Calculations on the (010) surface of CuPS (space group Pnma) (3.5 Å film) with LDA yield an electron affinity χ of 4.20 eV. With HSE06, we obtain for a (11-20) film of KCuCl2 (thickness ≈ 10 Å, indices referred to the ordered cell) an electron affinity χ of 1.74 eV. Calculations on a sheet of ZnMoO4 (space group No. 15) (2-layer) with HSE06 yield an electron affinity χ of 4.60 eV. Calculations on the (001) NaHF2 surface (space group No. 58) (thickness t = 10.3 Å) with LDA yield an electron affinity χ of 1.94 eV. Calculations on the (101) SrZn2P2 surface (space group No. 139) (thickness t = 11.2 Å) with HSE06 yield an electron affinity χ of 3.44 eV. With HSE06, we obtain for the (100) Li3BrI2 surface (space group No. 44) (thickness t = 10.9 Å) an electron affinity χ of 1.79 eV. With SCAN+rVV10, we obtain for a (11-20) film of KZnP (about 10 Å thick (on the ordered crystal's own axes), with Cs for the outermost K) an electron affinity χ of 1.78 eV. Calculations on the (100) Bi2Se2Te surface (space group No. 71) (thickness t = 8.5 Å) with r²SCAN yield an electron affinity χ of 4.09 eV. Calculations on a sheet of Re2SSeTe2 (space group P-1) (1 layer) with r2SCAN+D3(BJ) yield an electron affinity χ of 3.95 eV. Calculations on the (010) ordered Cd0.6Zn0.4Te surface (space group No. 8) (thickness t = 6.7 Å) with r²SCAN yield an electron affinity χ of 3.47 eV. With r2SCAN+D3(BJ)-ATM, we obtain for a neutral vacant selenium site (Va_Se) (site 1 of 5) in a sheet of TiSn4S5Se5 (30-atom supercell) an electron affinity χ of 5.24 eV. With HSE06, we obtain for the (010) surface of Ga3Al2As3Sb2 (space group Cm) (6.2 Å film) an electron affinity χ of 4.67 eV.